Q: What does rev-vdW-DF2 give for pseudomorphic Ni on Nb(110) (remark: the same calculation in r2SCAN+rVV10 missed its lab check on wetting; the program warned about an electronic state)?
A: The energy released per atom on forming the first monolayer from free gas-phase atoms (positive if exothermic) is 5.04 eV.

Q: What does RPBE give for pseudomorphic Pd on Pt(110) (remark: the same calculation in r2SCAN+rVV10 missed its lab check on wetting)?
A: The energy released per atom on forming the first monolayer from free gas-phase atoms (positive if exothermic) is 3.37 eV and the burial energy per atom of the first monolayer, below the substrate's top layer is 0.24 eV.

Task: estimate the rev-vdW-DF2 result for pseudomorphic V/Pd(111) (remark: the same calculation in r2SCAN+rVV10 missed its lab check on wetting; the program warned about an electronic state).
Answer: energy released per atom on forming the first monolayer from free gas-phase atoms (positive if exothermic) 5.23 eV

Task: estimate the rev-vdW-DF2 result for pseudomorphic Ni/Pt(111) (remark: the same calculation in r2SCAN+rVV10 missed its lab check on wetting; the program warned about an electronic state).
Answer: energy released per atom on forming the first monolayer from free gas-phase atoms (positive if exothermic) 4.57 eV

Q: What does r2SCAN+rVV10 give for pseudomorphic Pd/Mg(0001) (remark: this method missed its lab check on wetting)?
A: The energy released per atom on forming the first monolayer from free gas-phase atoms (positive if exothermic) is 4.46 eV and the burial energy per atom of the first monolayer, below the substrate's top layer is -0.89 eV.

Task: estimate the PBEsol result for pseudomorphic Pb/Mo(100) (remark: the same calculation in r2SCAN+rVV10 missed its lab check on wetting; the program warned about an electronic state).
Answer: energy released per atom on forming the first monolayer from free gas-phase atoms (positive if exothermic) 4.52 eV

Task: estimate the PBEsol result for a coherently strained Pt film on bare TiC(100) (remark: the same calculation in r2SCAN+rVV10 missed its lab check on wetting; the program warned about an electronic state).
Answer: energy released per atom on forming the first monolayer from free gas-phase atoms (positive if exothermic) 6.08 eV

Task: estimate the PBEsol result for a coherently strained Nb film on bare TiC(100) (remark: the same calculation in r2SCAN+rVV10 missed its lab check on wetting; the program warned about an electronic state).
Answer: energy released per atom on forming the first monolayer from free gas-phase atoms (positive if exothermic) 7.15 eV

Q: What does rev-vdW-DF2 give for pseudomorphic vanadium on face-centred cubic cobalt (100) (remark: the same calculation in r2SCAN+rVV10 missed its lab check on wetting; the program warned about an electronic state)?
A: The energy released per atom on forming the first monolayer from free gas-phase atoms (positive if exothermic) is 5.47 eV.

Q: What does PBEsol give for pseudomorphic Pt/Ir(111) (remark: the same calculation in r2SCAN+rVV10 missed its lab check on wetting; the program warned about an electronic state)?
A: The energy released per atom on forming the first monolayer from free gas-phase atoms (positive if exothermic) is 6.79 eV.

Q: What does PBEsol give for pseudomorphic Pt on single-layer MoS₂ (remark: the same calculation in r2SCAN+rVV10 missed its lab check on wetting; the program warned about an electronic state)?
A: The energy released per atom on forming the first monolayer from free gas-phase atoms (positive if exothermic) is 4.50 eV.

Q: What does r2SCAN+rVV10 give for pseudomorphic Co/Pt(100) (remark: this method missed its lab check on wetting)?
A: The energy released per atom on forming the first monolayer from free gas-phase atoms (positive if exothermic) is 4.94 eV and the burial energy per atom of the first monolayer, below the substrate's top layer is -0.57 eV.